DFT results

| Crystal | Symmetry | System | Functional | Mean nearest-neighbour distance [angstrom] | Film thickness t from the outermost nuclear positions [angstrom] | Closest atom–atom distance [angstrom] |
|---|---|---|---|---|---|---|
| IrCoGeSi | P21 | (100) surface, 9.3 Å film | PBE | 2.338 | 8.492 | 2.271 |